Computed values

With harmonic free energies on rev-vdW-DF2, we obtain for Pt(111) with an adlayer of F atoms (1.29 nm² cell) (remark: rough, and ignores reactions) a θeq at 200 °C and 10 Pa F2 of 14.8 per nm², a θeq at 300 °C and 10 Pa F2 of 14.8 per nm² and a θeq at 400 °C and 10 Pa F2 of 14.8 per nm².